Compound, Space group, Case, Theory, Volume [Å³/atom]
MgSnO2, "P4mm, No. 99", -, PBE+D3(BJ), 17.1
SnGeO2, "P4/nmm, No. 129", -, rev-vdW-DF2, 16.0
TiSiO4 (titanium orthosilicate), "Cmmm, No. 65", +0.8% biaxial strain in the (001) plane, DFT-PBE, 9.5
Pb2HfRuO6, "C2/m, No. 12", -, vdW-DF2, 14.3